Computed values

We ran DFT (PBE) on a (100)-oriented Ga₂PSb surface (space group Pmn2₁, #31) (film 4.1 angstroms in thickness) and found that its surface energy σ is 0.35 J m-2. When the (010) surface of Sc2In2AlN5 (space group Imm2) (9.2 Å film) is calculated with DFT (LDA) (remark: doubtful: it includes the strain energy of another functional's geometry), the surface energy σ is 1.21 J m-2. We ran rev-vdW-DF2 on a neutral W vacancy defect in TaWS₄ (space group P6̄m2, #187) (24 atoms per supercell, pure elements as reference) and found that its defect formation enthalpy ΔH_f is 6.08 eV. We ran DFT (PBE) on ZrTi₂N₃ (space group P3̄m1, #164) and found that its average DOS within approximately ±0.2 eV of the Fermi level is 0.377 states/eV per atom. When Zn substituting for Al (next to 3 As and 1 P) in GaAl₂P₂As (space group P3m1, #156) (substitution level 1/8) is calculated with DFT (PBEsol), the lattice parameter a is 3.885 Å, the cell parameter along the c axis is 9.659 Å, the mean dopant-site bond length (CN = 4) is 2.399 Å and the volumetric strain based on volume per atom is -0.465 %. We ran DFT (PBEsol) on Si substituting for Ga in gallium nitride (with 5.56% silicon) and found that its lattice parameter a is 3.180 Å, its cell parameter along the c axis is 5.194 Å, its mean dopant-site bond length (CN = 4) is 1.787 Å and its volumetric strain based on volume per atom is -0.023 %. When Zr substituting for Y in LaYAl₂O₆ (space group R32, #155) (substitution level 1/4) is calculated with DFT (r2SCAN), the lattice parameter a is 5.307 Å, the cell parameter along the c axis is 12.92 Å, the mean dopant-site bond length (CN = 3) is 2.208 Å and the volumetric strain based on volume per atom is -0.207 %. When La substituting for Ba in BaSrSi₄ (space group P2/m, #10) (substitution level 1/4) is calculated with DFT (PBEsol), the lattice parameter a is 4.969 Å, the b lattice parameter is 4.008 Å, the cell parameter along the c axis is 6.968 Å, the mean dopant-site bond length (CN = 6) is 3.142 Å and the volumetric strain based on volume per atom is -2.866 %.